Calculated properties

tetragonal GaAlSb2 (space group P-4m2), erbium substitutional on gallium, atomically ordered alloy | HSE06 | distance from the Er atom to its nearest neighbour, Sb (charge 0): 2.92 Å | displacement of the Er atom from the lattice site (charge 0): 0.05 Å